Computed values

We ran transition-state theory on ωB97M-V//r2SCAN+rVV10 on the reaction O-SiMe3* + WF6 → O-WF5* + SiMe3F (inhibitor's displacement; following O-H* + SiMe3(NMe2) → O-SiMe3* + HNMe2; the grafted Si is bonded to one O of the surface) on OH-terminated α-cristobalite SiO$_2$(101), 4.9 single SiOH/nm² (lateral cell area of 1.63 nm²) (remark: not checked against measurements; a higher saddle may lie on the way) and found that its log10 of the rate of crossing the barrier in s⁻¹ (from the gas at 1 Torr, per free site, 100 °C) is -18.5, its log10 of the rate of crossing the barrier in s⁻¹ (from the gas at 1 Torr, per free site, 200 °C) is -14.8, its log10 of the rate of crossing the barrier in s⁻¹ (from the gas at 1 Torr, per free site, 300 °C) is -12.4, its log10 of the rate of crossing the barrier in s⁻¹ (from the gas at 1 Torr, per free site, 400 °C) is -10.6, its log10 of the rate constant of crossing the barrier in s⁻¹ (from the adsorbed state, 100 °C) is -12.5 and its log10 of the rate constant of crossing the barrier in s⁻¹ (from the adsorbed state, 200 °C) is -7.8.
When an O atom (bonded to 2 Ga and 1 Zn; 3.43 Å from the defect) at an O vacancy (charge +2; the missing O was bonded to 2 In and 2 Ga; nearest metals In at 2.3 Å, Ga at 2.5 Å, In at 2.6 Å, Ga at 3.0 Å and Ga at 3.3 Å) in low-density a-InGaZnO$_4$ model with ρ = 5.53 g·cm⁻³ is calculated with r2SCAN (remark: not checked against measurements; a learned potential made the glass; without the cell's charged background, about 0.2 eV higher per unit of positive charge; with the core hole its sign may differ), the initial-state O 1s binding-energy shift (relative to its element's mean in the defect-free film) is -0.41 eV and the initial-state O 1s binding-energy shift (relative to the same atom without the defect) is -0.05 eV.